Simulation summary

[PET-OMAD-S (machine-learned potential)] Re2HfS3Se2Te in Cm (remark: doubtful: it includes the strain energy of another functional's geometry): energy of mixing from Hf3S3Se2Te and Re3S3Se2Te in the Cm structure = -70.09 meV/atom
[DFT (LDA)] ReHf2S3Se2Te in Cm (remark: doubtful: it includes the strain energy of another functional's geometry): energy of mixing from Hf3S3Se2Te and Re3S3Se2Te in the Cm structure = -84.86 meV/atom